First-principles data

DFT-r2SCAN predicts that substitutional C on the N site (C_{N}) (site 3 of 6) in GaAlN2 (#1) (1 in 12) has a net spin moment of the cell of 0.998 μB and a largest spin moment on one atom of 0.327 μB.
DFT-PBE predicts that a (100) slab of D022 TaPd3 (#139) (7.9 Å film) has a work function of 4.7 eV.